Computed values

r2SCAN+U predicts that triclinic TiVF6 [P-1] has a bulk modulus K of 18 GPa.